{"formula": "PdCr2Te4", "sg": "I41/amd", "case": "neutral Cr vacancy, 28-atom cell", "xc": "mTASK", "N(E) within ~0.4 eV of EF [states/eV per atom]": 0.486, "spin polarization P close to the Fermi level [%]": -18.26, "cell spin magnetic moment [Bohr magnetons]": 20.02, "maximum spin magnetic moment on a single atom [Bohr magnetons]": 3.734}
{"formula": "YCuAs2", "sg": "C2/m", "case": "neutral Cu-on-Y antisite, 32-atom cell", "xc": "HSE06 hybrid DFT", "N(E) within ~0.4 eV of EF [states/eV per atom]": 0.206}
{"formula": "orthorhombic MgCoCuO₃", "sg": "No. 31", "xc": "DFT (PBEsol)", "N(E) within ~0.4 eV of EF [states/eV per atom]": 0.737, "maximum spin magnetic moment on a single atom [Bohr magnetons]": 1.675}
{"formula": "orthorhombic NiPt₃TiSi₃", "sg": "No. 35", "xc": "r2SCAN meta-GGA", "N(E) within ~0.4 eV of EF [states/eV per atom]": 0.499}
{"formula": "La2Au3GaAl4", "sg": "P-4m2", "case": "Sn substituting for Al (site 2 of 3), 12.5% Sn", "xc": "r2SCAN meta-GGA", "N(E) within ~0.4 eV of EF [states/eV per atom]": 0.399}
{"formula": "tetragonal Nb₃Au₂", "sg": "No. 139", "case": "Co substituting for Au (CoAu), 1 out of 10", "xc": "DFT (PBEsol)", "N(E) within ~0.4 eV of EF [states/eV per atom]": 0.730}
{"formula": "tetragonal TiCoNi₆", "sg": "No. 123", "case": "Cu substituting for Ni (CuNi) (site 2 of 2), 1 out of 24", "xc": "r2SCAN meta-GGA", "N(E) within ~0.4 eV of EF [states/eV per atom]": 0.795, "spin polarization P close to the Fermi level [%]": -65.37, "cell spin magnetic moment [Bohr magnetons]": 15.64, "maximum spin magnetic moment on a single atom [Bohr magnetons]": 2.156}
{"formula": "orthorhombic Sr₂Au₄Ge₃As", "sg": "No. 21", "case": "Ga substituting for Ge (GaGe) (4-fold site), 1 out of 9", "xc": "r2SCAN+rVV10+SOC", "N(E) within ~0.4 eV of EF [states/eV per atom]": 0.364}